DFT results

When a Cl atom (in ClOS; bonded to S, and to Hf of the surface) of reacted SOCl2 (split into ClOS (on Hf and O) and Cl (on Hf)) on bare monoclinic HfO2(-111) (coverage 0.76 per nm²) is calculated with PBEsol ΔSCF on r2SCAN+rVV10 geometries (remark: its lab check passed, but had no case like this; other products may be lower), the binding energy E_b of the chlorine 2p3/2 level with respect to the vacuum level of the surface without adsorbates (calibrated to one measured line) is 204.13 eV.

We ran PBEsol ΔSCF on r2SCAN+rVV10 geometries on a surface Cl atom (bonded to Al of the adsorbate; 0.4 Å below the adsorbate-free surface's top heavy atom) beside reacted AlMe2Cl (split into CH3AlCl2 (with Cl from the slab, on Cl) and CH3 (on Si)) on Si0.5Ge0.5(100)-(2×1), with one Cl on each dimer atom (coverage 0.82 per nm²) (remark: its lab check passed, but had no case like this; one random arrangement of the alloy; other products may be lower) and found that its binding energy E_b of the chlorine 2p3/2 level with respect to the vacuum level of the surface without adsorbates (calibrated to one measured line) is 204.09 eV.